Calculated properties

low-density a-InGaZnO4 model with ρ = 5.24 g·cm⁻³, O atom (neighbours Zn at 1.98 Å (which has 4 O), Ga at 2.13 Å (4 O), In at 2.17 Å (5 O), In at 2.25 Å (5 O); 2.69 Å from the defect) at an O vacancy (charge +1; the missing O was bonded to 2 Ga and 1 Zn; nearest metals Ga at 1.8 Å, Zn at 2.1 Å, Ga at 2.5 Å, In at 3.4 Å and In at 3.7 Å) | HSE06 on r²SCAN geometries (remark: not checked against measurements; a learned potential made the glass; this form is never the stable one in HSE06) | isotropic hyperfine interaction constant of the ¹⁷O nucleus: -70.6 MHz | ¹⁷O hyperfine tensor eigenvalue closest to zero: -59.9 MHz | principal ¹⁷O HFCC (middle in magnitude): -60.3 MHz | ¹⁷O hyperfine coupling A_zz (largest-magnitude principal value): -91.7 MHz
amorphous Ga2O3, O atom (neighbours Ga at 1.93 Å (which has 6 O), Ga at 1.95 Å (5 O), Ga at 1.96 Å (5 O), Ga at 2.04 Å (4 O); 4.39 Å from the defect) at an O vacancy holding one H (charge 0; as H on metal; the missing O was bonded to 3 Ga; nearest metals Ga at 1.8 Å, Ga at 2.0 Å, Ga at 2.6 Å, Ga at 2.7 Å and Ga at 3.0 Å) | r²SCAN (remark: not checked against measurements; a learned potential made the glass; it may ionize in a larger cell; this form is never the stable one in HSE06) | isotropic hyperfine interaction constant of the ¹⁷O nucleus: -73.0 MHz | ¹⁷O hyperfine tensor eigenvalue closest to zero: -66.3 MHz | principal ¹⁷O HFCC (middle in magnitude): -66.4 MHz | ¹⁷O hyperfine coupling A_zz (largest-magnitude principal value): -86.4 MHz
a-InZnO (In:Zn = 1:5), O atom (neighbours Zn at 1.94 Å (which has 4 O), Zn at 2.00 Å (4 O), Zn at 2.01 Å (4 O), Zn at 2.04 Å (4 O); 2.44 Å from the defect) at interstitial H (charge 0; as H on metal; nearest metals Zn at 1.7 Å, Zn at 1.8 Å, Zn at 2.9 Å, Zn at 3.2 Å and Zn at 3.2 Å) | HSE06 on r²SCAN geometries (remark: a learned potential made the glass; this form is never the stable one in HSE06) | isotropic hyperfine interaction constant of the ¹⁷O nucleus: -52.0 MHz | ¹⁷O hyperfine tensor eigenvalue closest to zero: -20.0 MHz | principal ¹⁷O HFCC (middle in magnitude): -20.0 MHz | ¹⁷O hyperfine coupling A_zz (largest-magnitude principal value): -114 MHz
a-GaZnO (Ga:Zn = 2:1), O atom (neighbours Ga at 1.86 Å (which has 4 O), Ga at 1.86 Å (4 O), Ga at 1.99 Å (4 O); 2.73 Å from the defect) at an O vacancy (charge +1; the missing O was bonded to 2 Ga and 1 Zn; nearest metals Zn at 1.6 Å, Ga at 1.7 Å, Ga at 3.1 Å, Ga at 3.3 Å and Ga at 3.3 Å) | LAK on r²SCAN geometries (remark: not checked against measurements; a learned potential made the glass; this form is never the stable one in HSE06) | isotropic hyperfine interaction constant of the ¹⁷O nucleus: -115 MHz | ¹⁷O hyperfine tensor eigenvalue closest to zero: -106 MHz | principal ¹⁷O HFCC (middle in magnitude): -106 MHz | ¹⁷O hyperfine coupling A_zz (largest-magnitude principal value): -134 MHz